DFT results

Q: What does r2SCAN ΔSCF on r2SCAN+rVV10 geometries give for a surface Ru atom (bonded to H and 9 Ru, and to N and Si of the adsorbate; 1.1 Å below the adsorbate-free surface's top heavy atom; one of 2 alike) beside reacted trisilylamine (split into H4NSi3 (on O and Ru) and 5 × H (on Ru)) on 0.25 ML O(hcp)/Ru(0001)-(2×2) (at a coverage of 0.99/nm²) (remark: its lab check passed, but had no case like this; other products may be lower)?
A: The BE(Ru 3d5/2) relative to the Fermi edge with single-line experimental calibration is 279.91 eV, the Ru 3d5/2 chemical shift referenced to the substrate's own Ru 3d5/2 line is -0.08 eV, the Ru 3d5/2 BE shift from the substrate line (initial-state part only) is -0.07 eV and the core-hole screening contribution to the Ru 3d5/2 BE shift relative to the substrate signal is -0.01 eV.